Calculated properties

wurtzite GaN in #186, Mg–B complex (MgGa–BGa), charge 0, spin 1/2, about C1 symmetry, nucleus: Ga with 4 N at 1.92 to 1.94 Å, 1.94 Å from the atom with the most spin by PBEsol on HSE06 geometries -> quadrupole coupling eQVzz/h of ⁶⁹Ga 8.84 MHz, net spin on the atom (in its Voronoi cell) 0.001 electrons
Mo(110)/wz-Al0.67Sc0.33N(0001)/Mo(110) heterostructure under short-circuit conditions, 8 cation planes thick, ordered alloy with zigzag chains of the rarer cation, bcc Mo strained to fit the film, abrupt single-domain model, with Al in place of all the outermost cations at its top interface, polarized away from the top interface by LDA on r2SCAN+rVV10 geometries (remark: the same calculation in HSE06 missed its lab check) -> electron barrier (interface that the polarization points away from) 0.69 eV, electron barrier (interface that the polarization points toward) 1.14 eV, hole barrier (interface that the polarization points away from) 2.16 eV, hole barrier (interface that the polarization points toward) 1.71 eV
HOCl + GeH2(OH)(GeH3) reaction yielding HCl + GeH2(OH)(OGeH3) in water, pure water as a continuum only, non-dissociated solutes at 1 mol/L by r2SCAN-D4/SMD//B3LYP-D4 (remark: checked against only a few measurements) -> Gibbs energy of reaction at 25 °C -282.6 kJ/mol
Y_1 on Ru(0001) by r2SCAN+rVV10 (remark: the program warned about an electronic state) -> distance to the nearest Ru atom (at the easiest hop's saddle) 2.62 Å, height above the clean surface's outermost atom (at the easiest hop's saddle) 2.17 Å, Bader charge (at the easiest hop's saddle) 1.43 e, magnitude of its Hirshfeld spin moment (at the easiest hop's saddle) 0.00 μB
pristine (111) facet of Rh, ordered monolayer of C6H6O (R-OH → RO* + ½ H2, R = phenyl), molecular coverage 4.02 nm⁻², 2 per periodic cell by rev-vdW-DF2 (remark: not checked against measurements; a ring has leant over, and binds through its carbons) -> reaction energy per molecule (from the uncoated surface and the gas, negative if favourable) -1.21 eV, reaction energy per area (from the uncoated surface and the gas, negative if favourable) -4.9 eV/nm²
HfZrO4 in #7, C–C complex (CO–CO), polar orthorhombic phase, Hf and Zr in alternate (001) planes, charge +1, spin 1/2, on the O site with 2 Hf and 2 Zr at a mean 2.19 Å and the O site with 2 Hf and 2 Zr at a mean 2.19 Å, about C1 symmetry, nucleus: O with 2 Hf at 2.11 to 2.24 Å and 2 Zr at 2.12 to 2.37 Å, 3.5 Å from the atom with the most spin by PBEsol on HSE06 geometries (remark: this charge is never the stable one) -> isotropic ¹⁷O hyperfine coupling a -9.91 MHz, axial ¹⁷O hyperfine coupling b (A∥ = a + 2b) -3.56 MHz, quadrupole coupling eQVzz/h of ¹⁷O -1.18 MHz, net spin on the atom (in its Voronoi cell) 0.029 electrons
gaseous MoCl2(OH), name: dichloro(hydroxo)molybdenum by binary-encounter-Bethe (BEB) theory on G0W0 levels//ωB97X-D3(BJ) (remark: not checked against measurements) -> peak total electron-impact ionization cross section 14.1 Å², electron energy at the peak of the ionization cross section 72 eV
SiC in #186, recoiling C atom, 4H stacking, struck atom on one of the non-equivalent sites with 4 Si first neighbours, 0 K cell of 192 atoms, knock-on direction [-1 0.52 0.48 0.73], tilted 45° from the vector to a bonded neighbour, Si atom 4.3 Å ahead along the recoil line and 0.9 Å off it, individual trajectory with 27.1 eV initial kinetic energy by r2SCAN molecular dynamics -> number of vacant C sites left 1, number of vacant Si sites left 0.00, number of atoms left out of place (interstitial, shifted or on another element's site) 2, number of atoms that took a like atom's site 0.00, final distance of the struck atom from its site 4.1 Å
Cl-terminated (-111) surface of monoclinic HfO2 with 9.2 Cl atoms per nm², reaction Hf(CF3COO)2* + 2 Cl* → Hf vacancy + HfCl2(CF3COO)2(g) at a top Hf atom (originally bonded to 4 O and 3 Cl), surface unit cell of 1.31 nm² by ωB97M-V//r2SCAN+rVV10 (remark: not checked against measurements; includes the strain of a crowded layer; may include a rearrangement of the surface) -> desorption energy of the etch product 3.04 eV
α-cristobalite SiO2(101) with a single-silanol density of 4.9 nm⁻², band of the O-H stretch of OH bonded to Si (one mode per cell) at the reacting site before the step Ta-O-H* + HfCl4 → Ta-O-HfCl3* + HCl (earlier: TaCl5 binds at O-H and loses Cl as HCl, then H2O replaces the grafted group's Cl with OH, releasing HCl (four times)), 1.6 nm² supercell by r2SCAN+rVV10 -> mean length of the stretching bonds 0.964 Å, Cartesian force constant between the bond's two atoms (along the bond) 48.9 eV/Å²
gaseous MoCl5(NHMe), name: pentachloro(methylamido)molybdenum by G0W0@ωB97X-D3(BJ)//ωB97X-D3(BJ) (remark: not checked against measurements) -> binding energy of occupied level 1 (counted from the highest, with levels of like energy grouped) 10.3 eV, binding energy of occupied level 2 (counted from the highest, with levels of like energy grouped) 10.7 eV, binding energy of occupied level 3 (counted from the highest, with levels of like energy grouped) 10.7 eV, binding energy of occupied level 4 (counted from the highest, with levels of like energy grouped) 11.1 eV, binding energy of occupied level 5 (counted from the highest, with levels of like energy grouped) 11.3 eV, binding energy of occupied level 6 (counted from the highest, with levels of like energy grouped) 11.7 eV
carbon-doped AlSb (F-43m) with a dopant concentration of 2.7×10²⁰ atoms/cm³ (1.56% of the antimony replaced), ordered neutral dopants, lattice constants fixed at pristine r2SCAN+rVV10 values by r²SCAN (remark: the same calculation in HSE06 missed its lab check) -> change from spin-orbit coupling in the optical effective mass (undoped host with as many holes in rigid bands) 19 %
α-Al2O3, vacancy–C complex (VAl–CAl), charge +2, C1 but nearly C3 symmetry, local vibrational mode: the highest of 3 by RPBE at r2SCAN's lattice (remark: its lab check passed, but had no case like this; the ground state's spin is unsure) -> harmonic wavenumber 1455 cm-1
ZnInGaO4 in #160, Al on the Zn site (AlZn), ordered model, q = +1, n_def = 1×10²⁰ cm⁻³, without phonon-carrier scattering by HSE06 (partly with r2SCAN force constants) + T-matrix and Boltzmann transport (remark: the same calculation in r2SCAN missed its lab check on dopants that give free carriers; the real, disordered material conducts heat much less well) -> mean phonon-defect scattering rate from the mass change alone (1.5 THz) 0.15 ns⁻¹
adsorbate-free InP(110), etch step *InF + HF(g) → *InF-F + H (on 1 P), where F is shared with In (HF splitting its H-F bond; once the site has reacted with 1 HF), surface unit cell of 1.47 nm² by transition-state theory on RPBE//r2SCAN+rVV10 (remark: not checked against measurements; a barrierless path may exist; a higher saddle may lie on the way; a lower path may exist) -> log10 of the rate of crossing the barrier in s⁻¹ (from the gas at 1 Torr, per free site, 600 °C) 3.8, log10 of the rate constant of crossing the barrier in s⁻¹ (from the adsorbed state, 25 °C) 4.7, log10 of the rate constant of crossing the barrier in s⁻¹ (from the adsorbed state, 250 °C) 8.5, log10 of the rate constant of crossing the barrier in s⁻¹ (from the adsorbed state, 600 °C) 10.6
Ti diffusion along the Σ11 (332)[1-10] symmetric tilt grain boundary in bcc Mo by r²SCAN (remark: this method missed its lab check) -> activation energy including any defect formation (along [1-10]) 3.21 eV, activation energy including any defect formation (along [11-3]) 2.82 eV, activation energy in the easiest direction minus the bulk's -1.74 eV, activation energy in the easiest direction minus the bulk's, plus the segregation energy -1.64 eV